{"compound": "CeMnBr6", "space_group": "P-31m", "method": "r2SCAN+U+rVV10", "principal component of the electric field gradient at the manganese site [×10²¹ V/m²]": -0.64, "EFG asymmetry parameter η at the Mn site": 0.00, "magnitude of e²qQ/h at the Mn site [MHz]": 5.15, "highest NQR transition frequency for Mn [MHz]": 1.54, "principal component of the electric field gradient at the bromine site [×10²¹ V/m²]": -13.1, "EFG asymmetry parameter η at the Br site": 0.74}
{"compound": "WFe2Pt9", "space_group": "P4/mmm", "method": "r2SCAN meta-GGA", "magnitude of the Fe spin magnetic moment with spin-orbit coupling [μ_B]": 3.55}
{"compound": "ScZrRu", "space_group": "Ima2", "method": "r2SCAN meta-GGA", "spectral position of the reflectivity minimum [nm]": 570, "dip reflectivity R_dip [%]": 52}
{"compound": "ordered TiTa0.5Nb0.5", "space_group": "F-43m", "method": "r2SCAN meta-GGA", "magnetization [T]": 0.30, "spin polarization of the density of states at the Fermi level [%]": 29}
{"compound": "Sm(NO3)3·6H2O", "space_group": "P-1", "experiment": "formation enthalpy = -3065 kJ/mol for Sm(NO3)3(H2O)6, or -1.0247 eV/atom (hexahydrate)", "method": "r2SCAN+rVV10", "ΔH_f [eV per atom]": -1.1}
{"compound": "Ce2RuAl", "space_group": "P63cm", "method": "r2SCAN meta-GGA", "magnetization [T]": 0.12, "spin polarization of the density of states at the Fermi level [%]": 32}
{"compound": "Rh4Pt5Zn", "space_group": "P4/mmm", "method": "r2SCAN meta-GGA", "principal component of the electric field gradient at the zinc site [×10²¹ V/m²]": -3.17, "EFG asymmetry parameter η at the Zn site": 0.00, "magnitude of e²qQ/h at the Zn site [MHz]": 9.36, "highest NQR transition frequency for Zn [MHz]": 2.81}
{"compound": "Mn3PdPt12", "space_group": "P4/mmm", "method": "r2SCAN meta-GGA", "total magnetic moment per atom [Bohr magnetons per atom]": 0.0}
{"compound": "Zr3O", "space_group": "R-3c", "method": "r2SCAN meta-GGA", "unscreened free-carrier plasma energy ħω_p [eV]": 2.13, "minimum unscreened plasma energy over polarizations [eV]": 1.77, "lowest bulk plasmon energy [eV]": 14.58, "opaque-surface solar absorptance α_sol [%]": 45, "daylight transmittance of a 10 nm film [%]": 22, "hyperbolic window width [eV]": 0.00}
{"compound": "B2 NpAs", "system": "237Np Mössbauer spectrum", "method": "r2SCAN meta-GGA", "isomer shift at Np nuclei (NpAl2 standard) [mm/s]": 8, "Np quadrupole coupling constant [mm/s]": 0.00}
{"compound": "Ag4BrF3", "space_group": "Cmmm", "method": "r2SCAN meta-GGA", "Ag 4d orbital occupancy per atom": 9.9, "occupied Ag 4d band centre relative to E_F [eV]": -2.13, "Br 4p orbital occupancy per atom": 5.4, "occupied Br 4p band centre relative to E_F [eV]": -3.68, "F 2p orbital occupancy per atom": 5.7, "occupied F 2p band centre relative to E_F [eV]": -3.99}
{"compound": "BaNi2Ge2", "space_group": "Pnma", "method": "r2SCAN meta-GGA", "Ge 4p orbital occupancy per atom": 3.3, "occupied Ge 4p band centre relative to E_F [eV]": -3.07}
{"compound": "ScMo6S8", "space_group": "R-3", "method": "r2SCAN meta-GGA", "bulk elastic modulus [GPa]": 96}
{"compound": "ordered TlIn0.5Al0.5Te2", "space_group": "C2", "method": "r2SCAN+rVV10", "average Bader volume of Tl [Å3]": 32.9, "average Bader volume of In [Å3]": 23.8, "average Bader volume of Al [Å3]": 8.9, "average Bader volume of Te [Å3]": 46.2}
{"compound": "CsRbK2OI2", "space_group": "I4mm", "method": "r2SCAN+rVV10", "ΔH_f [eV per atom]": -1.5}
{"compound": "Ba2InNbO6", "space_group": "P4/mmm", "method": "r2SCAN meta-GGA", "B/G": 1.72, "longitudinal sound velocity v_L [km s⁻¹]": 6.32, "sound velocity v_T (shear mode) [km s⁻¹]": 3.62, "mean sound velocity v_m [km s⁻¹]": 4.02, "θ_D [K]": 491, "lower limit of lattice thermal conductivity [W/m-K]": 1.3}
{"compound": "TlUBr4", "space_group": "C2/c", "method": "r2SCAN+U", "calculated band-gap energy [eV]": 0.2}
{"compound": "Sr4Mg3Zn2", "space_group": "C2/m", "method": "r2SCAN meta-GGA", "distance between the nearest magnesium and zinc atoms [angstrom]": 2.85, "distance between the nearest strontium and zinc atoms [angstrom]": 3.38}
{"compound": "Sb4Se3", "space_group": "R-3m", "method": "r2SCAN+rVV10", "average Bader volume of Sb [Å3]": 27.6, "average Bader volume of Se [Å3]": 29.5}
{"compound": "C2H4ClF6OSb", "space_group": "P2_1/c", "system": "121Sb Mössbauer spectrum", "method": "r2SCAN+rVV10", "isomer shift at Sb nuclei (InSb standard) [mm/s]": 9.95, "Sb quadrupole coupling constant [mm/s]": 1.03, "principal component of the electric field gradient at the antimony site [×10²¹ V/m²]": -2.35, "EFG asymmetry parameter η at the Sb site": 0.93}
{"compound": "Eu2VO4(SO4)", "space_group": "I-4m2", "method": "r2SCAN meta-GGA", "product of resistivity and electron mean free path along the least favourable axis [×10⁻¹⁶ Ω m²]": 490}
{"compound": "Ag4Ga2Al", "space_group": "P-1", "method": "r2SCAN meta-GGA", "interband contribution to ε_2 at 0.5 eV": 104, "interband contribution to ε_2 at 0.75 eV": 70, "interband contribution to ε_2 at 1 eV": 49, "interband contribution to ε_2 at 1.25 eV": 36, "interband contribution to ε_2 at 1.5 eV": 27, "interband contribution to ε_2 at 2 eV": 18}
{"compound": "ScTiAl2", "space_group": "P4/mmm", "method": "r2SCAN meta-GGA", "ΔH_f [eV per atom]": -0.4}
{"compound": "ordered Bi2Te0.5S2.5", "space_group": "C2/m", "method": "r2SCAN+rVV10", "elastic shear modulus [GPa]": 16.4, "Young's modulus [GPa]": 41.1, "Poisson ratio": 0.25, "crystal density [g/cm3]": 6.31, "bulk modulus [GPa]": 18.8, "universal elastic anisotropy (A_U)": 4.6}